Computed values

LiMg₃NiO₅ (Cm) by r2SCAN+U -> calculated band-gap energy 0.68 eV
K₂Pb₂O₃ (I2₁3) by vdW-DF-cx -> density ρ 6.05 g/cm3, energy relative to the most stable decomposition products -46 meV atom⁻¹; vs measured: density = 5.98 g/cm³ (cubic)
Gd₄SiO₄(AsO₄)₃ (P-4m2) by r²SCAN -> bulk elastic modulus 135 GPa
CaBe₂P₂ (P-3m1) by r2SCAN+rVV10 -> modulus of rigidity (G) 66 GPa, Young's modulus of elasticity 159 GPa
Cs2ZrO3 (Cmce), (010) surface by r2SCAN+rVV10 -> surface energy 0.25 J m⁻²
Pd₂RhSbTe₂(012) surface (Pnma) by r²SCAN (remark: perhaps lowered by a distortion) -> surface energy 0.57 J m⁻²
Zr3Be2PbSi2Bi (P3m1), (0001) surface by r²SCAN -> surface energy 0.30 J m⁻²
CuIr₈O₁₈ (P2/m) by r²SCAN -> E_f -0.87 eV/atom
Mg₂ZnTeS₂ (Cmc2₁) by r²SCAN -> magnetic moment per atom 0.00 μ_B/atom
Sb16HF47 (Cm), no spin by optB86b-vdW -> atomic volume 16.0 Å³ per atom
Mg₃AsN (Cmcm) by r²SCAN -> density ρ 3.48 g/cm3, energy relative to the most stable decomposition products 196 meV atom⁻¹, E_coh 3.26 eV/atom, DOS(EF) 0.18 per eV per atom
Gd2MgNiO6 (P21/c) by r²SCAN -> density ρ 7.53 g/cm3, energy relative to the most stable decomposition products -21 meV atom⁻¹, E_coh 5.93 eV/atom
ordered LaGa₀.₅Al₁.₅ (R-3m) by r²SCAN -> density ρ 5.35 g/cm3, energy relative to the most stable decomposition products 46 meV atom⁻¹, E_coh 4.15 eV/atom, DOS(EF) 0.61 per eV per atom
CrVO4-type InVO₄ by r²SCAN -> electron self-trapping energy 0.49 eV, energy of the self-trapped electron level below the conduction band edge 1.40 eV
UHf3C4 (Cmmm) by r²SCAN -> atomic volume 13.2 Å³ per atom
CuAl2Cr3S8 (R3m) by r²SCAN -> bulk elastic modulus 98 GPa